Simulation summary

HSE06 hybrid DFT gives a vacant O site near the interface of (001)-oriented monoclinic HfO2 on amorphous SiO2 (3.4 Å deep in the a-SiO2 layer measured from interface 1, bonded to 2 Si) (remark: one site in one model; shallow levels aren't counted) a stable charge with the Fermi level at the VBM of monoclinic HfO2 of 2 e and a stable charge with the Fermi level at the CBM of monoclinic HfO2 of 0.00 e.
RPBE//rev-vdW-DF2 predicts that Al(C2H5)Cl2(ads) on Al3Sc(111) with Al/Sc termination (remark: the same calculation in rev-vdW-DF2 missed its lab check) has an adsorption energy (negative if bound) of -0.73 eV and a formation energy (against Al(s), CH4(g), HCl(g) and H2(g)) of -1.22 eV.
a collision-limit estimate on r2SCAN-D4//PBE0-D3(BJ) with Lindemann falloff predicts that the gas-phase reaction SiF2I2 → SiF2I + I (remark: not checked against measurements) has a log10 of an upper bound on the rate constant in s⁻¹ (300 °C, in 100 Pa of N2) of -11.5.
r2SCAN meta-GGA predicts that GaN (P63mc) (wurtzite structure, in shear on (0001) along [2-1-10], other stresses relaxed) has a strain normal to the plane (at 1.4% shear strain) of 0.0 %, a strain normal to the plane (at 3.5% shear strain) of 0.0 %, a strain normal to the plane (at 7% shear strain) of 0.1 %, a strain normal to the plane (at 10.5% shear strain) of 0.2 %, a strain normal to the plane (at 14% shear strain) of 0.3 % and a strain normal to the plane (at 17.5% shear strain) of 0.4 %.
ωB97M-V/C-PCM//B3LYP-D4 gives HF/AcOH-induced Si–O scission in Si(OSiH3)2(OH)-OSiH3 (a cluster mimicking SiO2) in aqueous medium (with 3 extra water molecules treated explicitly, 1 mol L⁻¹ preassembled etchant, via an associative pathway) (remark: this method missed its lab check) a Gibbs energy of the reactant complex relative to the separated reactants (25 °C) of 33.0 kJ/mol, a Gibbs energy of the first transition state relative to the separated reactants (Si-F forms and H transfer, 25 °C) of 59.7 kJ/mol, a Gibbs energy of the first intermediate relative to the separated reactants (adduct, 25 °C) of 48.6 kJ/mol, a Gibbs energy of the second intermediate relative to the separated reactants (adduct, 25 °C) of 49.2 kJ/mol and a Gibbs energy of the product complex relative to the separated reactants (25 °C) of 24.3 kJ/mol.
transition-state theory on ωB97M(2)//PBE0-D3(BJ) gives the gas-phase reaction Ru(EtCp)Et(CO)2 + NH3 → RuEt(NH2)(CO)2 + EtCpH (remark: not checked against measurements; the saddle lies below the separated products; the barrier from the reactants' complex may be much higher) a log10 of the rate per molecule in s⁻¹ under 100 Pa of the co-reactant (200 °C) of -16.8, a log10 of the rate per molecule in s⁻¹ under 100 Pa of the co-reactant (300 °C) of -13.5 and a log10 of the rate per molecule in s⁻¹ under 100 Pa of the co-reactant (400 °C) of -11.2.
HSE06 on r2SCAN+rVV10 geometries gives tetragonal P42/nmc HfO2 (ε_xx = ε_yy = +3% referred to the polar phase's (011) plane, this phase's own lowest-energy orientation) (remark: the same calculation in r2SCAN+rVV10 missed its lab check; the tetragonal cell is distorted, and is tetragonal only on average) an energy relative to the polar Pca21 film of 59.3 meV per formula unit.
r2SCAN+rVV10 predicts that an Pt adatom on a free-standing 1H-MoS2 monolayer with a single top-side S vacancy, biaxially stretched by 2% (activated state for permeation through the membrane) has a height above the sheet's mid-plane of -1.03 Å, a Bader charge of Pt of -0.27 e, a Hirshfeld moment of Pt of 0.04 μB, a net spin moment of 0 μB, a shortest Pt-S distance of 2.25 Å and a shortest Pt-Mo distance of 2.40 Å.
transition-state theory on r2SCAN+rVV10 predicts that the reaction [C2H2N3]H* + HfCp(NMe2)3 → [C2H2N3]Hf(C5H5)(NMe2)2* + HNMe2 (HfCp(NMe2)3 = (cyclopentadienyl)tris(dimethylamido)hafnium) at a full inhibitor layer of 1,2,4-triazole (bound by triazole → C2H3N3*; 3.8 per nm²), less one molecule per cell, on bare Ru(0001) (1.57 nm² cell, gas at 10 Pa) (remark: not checked against measurements; an unconfirmed saddle; the separated products may be too high; with estimated vibrations) has a log10 of the net rate per site in s⁻¹, ignoring competing reactions (150 °C) of 4.1, a log10 of the net rate per site in s⁻¹, ignoring competing reactions (250 °C) of 3.8 and a log10 of the net rate per site in s⁻¹, ignoring competing reactions (350 °C) of 2.9.
r2SCAN+rVV10 gives the reaction SiH2Cl* → SiH2* + Cl* (decomposition of an adsorbed fragment; the group's Cl moves to a surface Si atom that is two bonds from its site, and its Si atom bonds to a surface Si atom that is bonded to its site) at neighbouring atoms of two dimers in one row (Si-SiH2Cl and Si-Cl) on otherwise bare Si(001)-(2×1) (in-plane supercell area 2.36 nm²) (remark: its electronic state is in doubt) a length of the new Cl-Si bond in the product of 2.08 Å and a length of the new Si-Si bond in the product of 2.32 Å.
RPBE//rev-vdW-DF2 predicts that the cyclic adsorbate cyclo[CCH(O)CH2CH2CCHCH2CH2] on a Rh(111) slab (remark: the same calculation in rev-vdW-DF2 missed its lab check) has a formation energy (against H2O(g), CH4(g) and H2(g)) of 10.69 eV.
HSE06 hybrid DFT predicts that t-Hf0.5Zr0.5O2:Cr (P42/nmc) with 6.25% Cr on the cation sublattice and 1.56% charge-compensating V_O on the O sublattice (zero external stress, random alloy modelled by one Hf15Zr15Cr2O63 SQS) (remark: not checked against measurements; the tetragonal cell is distorted, and is tetragonal only on average) has a shortest edge of the pseudocubic cell of 5.068 Å, a middle edge of the pseudocubic cell of 5.088 Å and a longest edge of the pseudocubic cell of 5.206 Å.